Calculated properties

HSE06@PBE predicts that a sheet of InSe has a calculated electronic band gap of 2.44 eV.
PBEsol gives a two-dimensional (2D) nanosheet of molybdenum chloride (MoCl3) (+1.2% in-plane biaxial strain) an EA of 4.84 eV.
r2SCAN gives TiSi3O8 in P-4m2 (remark: doubtful) an electron effective mass m* of 3.68 mₑ.
PBEsol predicts that fcc W (remark: doubtful: the cell is unstable against strain in DFT) has a C11 of 88.47 GPa, a C12 of 409.0 GPa and a C44 of -133.1 GPa.